Calculated properties

Compound & System & Theory & Remark & Result \\
\hline
bare Ir(111) & reaction aniline → C6H6N* + H* (by C-H scission), 1.02 nm² cell & r2SCAN+rVV10 & this method missed its lab check on barriers & E$_{TS}$ − E$_{IS}$, with the adsorbed state as initial state (IS) 1.34 eV; transition-state energy referenced to the reactants at infinite separation -1.58 eV \\
hydroxylated monoclinic HfO$_2$(-111) slab with a terminal OH density of 2.3 nm⁻² and a bridging OH density of 2.3 nm⁻² & reaction O-H* + SiMe3(NMe2) → O-SiMe3* + HNMe2 (SiMe3(NMe2) = (dimethylamino)trimethylsilane), 1.31 nm² cell & HSE06-D3(BJ)//r2SCAN+rVV10 & r2SCAN+rVV10 missed its lab check on barriers; the adsorbed and transition states count from slightly different forms of the surface; the reference surface relaxed to a lower form & E$_{TS}$ − E$_{IS}$, with the adsorbed state as initial state (IS) 0.77 eV \\
α-cristobalite SiO$_2$(101) with a single-silanol surface concentration of 4.9 × 10¹⁴ cm⁻² & reaction O-SiH3* + H → O-SiH2* + H2 (hydrogen abstraction by a radical; following O-H* + SiH3(NiPr2) → O-SiH3* + HNiPr2; the grafted Si is bonded to one O of the surface), 1.63 nm² cell & RPBE//r2SCAN+rVV10 & not checked against measurements & E(TS) − E(adsorbed reactants) 0.02 eV; E(TS) − E(separated reactants) 0.08 eV; reverse barrier from the adsorbed products 0.73 eV; overall barrier height including desorption, max(E$_j$ − E$_i$) over all states i and later states j 0.08 eV \\
β-Si3N4(0001) with 6.0 NH2 and 6.0 NH per nm² & reaction N-H* + AlMe3 → N-AlMe2* + CH4 (first ligand exchange), 1.50 nm² cell & r2SCAN+rVV10 & this method missed its lab check on barriers & surface reaction barrier from the adsorbed reactant, E$_{act}$ 1.16 eV; apparent barrier referenced to separated reactants -0.32 eV; reverse barrier from the adsorbed products 1.19 eV \\
GaAs (001) (beta2(2x4) reconstruction, otherwise clean) & reaction C2H5* → H* + C2H4(g) (β-hydride elimination; the group's β H atom goes to a surface As atom that is bonded to its site) at a threefold atom at the trench's edge and the dimer atom that it bears (Ga-C2H5 and bare As), 2.55 nm² cell & RPBE//r2SCAN+rVV10 & not checked against measurements & reaction barrier 1.51 eV; reverse barrier from the adsorbed products 0.35 eV; energetic span δE, max(E$_j$ − E$_i$) with state j after state i, desorption included 1.51 eV \\
amorphous Ta$_2$O$_5$ with 4.7×10¹⁴ OH/cm² & reaction O-H* + Mo(cht)(CO)3 → O-Mo(CO)3(cht·H)* (Mo(cht)(CO)3 = tricarbonyl(cycloheptatriene)molybdenum), 1.27 nm² cell & HSE06-D3(BJ)//r2SCAN+rVV10 & r2SCAN+rVV10 missed its lab check on barriers; one patch of a glass that a learned potential made; the saddle may be that of another motion; the slab has a lower form & E$_{TS}$ − E$_{IS}$, with the adsorbed state as initial state (IS) 1.46 eV; transition-state energy referenced to the reactants at infinite separation -0.17 eV \\
clean silicon (001) 2×1 surface with one arsenic atom in the nearest like top-layer site not bonded to the site & reaction Si2H6(g) → Si2H5* + H* (dissociative adsorption) at the two atoms of one dimer (bare Si and bare Si), 2.36 nm² cell & r2SCAN+rVV10 & this method missed its lab check on barriers & surface reaction barrier from the adsorbed reactant, E$_{act}$ 0.18 eV; apparent barrier referenced to separated reactants -0.42 eV; E$_a$,rev 2.19 eV; E$_a$,overall (largest energy increase from any state to a later one) 0.18 eV \\
(2×1)-reconstructed Si(100) carrying one H on every dimer atom & etch step (*Ge)2(*SiH)SiH + H2O2(g) → (*Ge)2SiH(OH) + *SiH(OH) (H2O2 breaking the Si-Si dimer bond; Ge in place of two of the site's Si neighbours), 1.18 nm² cell & rev-vdW-DF2//r2SCAN+rVV10 & r2SCAN+rVV10 missed its lab check on barriers; a higher saddle may lie on the way; a lower path may exist; its electronic state is in doubt; other bonds change too; the etchant has already bound at the start; the saddle may be that of another motion & forward activation barrier from an intermediate state 1.70 eV; energy of the TS referenced to the separated reactants 0.47 eV \\